r²SCAN gives GaHS2 (Pna21) a mean Bader basin volume (Ga) of 12.8 Å³, a mean Bader basin volume (H) of 5.4 Å³ and a mean Bader basin volume (S) of 30.0 Å³.

r²SCAN predicts that NiRu2Sc6 (Fmmm) has a mean Bader basin volume (Sc) of 14.3 Å³, a mean Bader basin volume (Ni) of 26.7 Å³ and a mean Bader basin volume (Ru) of 32.1 Å³.

r²SCAN gives Cs3F8Rb3Zn (R-3m) a mean Bader basin volume (Cs) of 34.2 Å³, a mean Bader basin volume (Rb) of 26.0 Å³, a mean Bader basin volume (Zn) of 9.2 Å³ and a mean Bader basin volume (F) of 16.7 Å³.

r²SCAN gives B2BeCr2 (P4/mbm) a mean Bader basin volume (Cr) of 9.3 Å³, a mean Bader basin volume (Be) of 2.2 Å³ and a mean Bader basin volume (B) of 10.2 Å³.

r²SCAN gives Mn3Ir (P21/m) a mean Bader basin volume (Mn) of 11.6 Å³ and a mean Bader basin volume (Ir) of 21.2 Å³.

r²SCAN gives Be2H8K3Li (P-3m1) a mean Bader basin volume (K) of 20.3 Å³, a mean Bader basin volume (Li) of 4.0 Å³, a mean Bader basin volume (Be) of 2.2 Å³ and a mean Bader basin volume (H) of 13.5 Å³.

r2SCAN+U gives BaCuO6Si2 (I41/acd) a mean Bader basin volume (Ba) of 24.9 Å³, a mean Bader basin volume (Cu) of 12.1 Å³, a mean Bader basin volume (Si) of 2.8 Å³ and a mean Bader basin volume (O) of 16.1 Å³.

r2SCAN+rVV10 predicts that Ag4Br2Cl2F (C2/m) has a mean Bader basin volume (Ag) of 18.0 Å³, a mean Bader basin volume (Br) of 28.4 Å³, a mean Bader basin volume (Cl) of 26.3 Å³ and a mean Bader basin volume (F) of 12.4 Å³.

r²SCAN gives MgPd7As2 (I4/mmm) a mean Bader basin volume (Mg) of 5.5 Å³, a mean Bader basin volume (Pd) of 18.0 Å³ and a mean Bader basin volume (As) of 14.6 Å³.

r²SCAN gives Ti3Co2Ga (P4/mmm) a mean Bader basin volume (Ti) of 10.6 Å³, a mean Bader basin volume (Co) of 16.9 Å³ and a mean Bader basin volume (Ga) of 19.2 Å³.

r2SCAN+rVV10 gives C28H10F10 (P-1) a mean Bader basin volume (C) of 10.0 Å³, a mean Bader basin volume (H) of 6.6 Å³ and a mean Bader basin volume (F) of 15.2 Å³.

r2SCAN+rVV10 gives C18H18N2O8 (P-1) a mean Bader basin volume (C) of 8.3 Å³, a mean Bader basin volume (H) of 4.8 Å³, a mean Bader basin volume (O) of 16.9 Å³ and a mean Bader basin volume (N) of 14.4 Å³.